DD-r2SCAN predicts that the Sc_Hf-V_O associate in baddeleyite-type hafnium(IV) oxide (4-fold Hf-coordinated O site, mean distance 2.20 Å, total magnetic moment 0 μB for q = -1 and 1 μB for q = -2) (remark: the pair isn't bound at some charges) has a configuration-coordinate difference ΔQ between the q = -1 and q = -2 equilibrium geometries of 2.19 amu^½ Å and a maximum ionic displacement between the -1 and -2 charge states of 0.09 angstrom.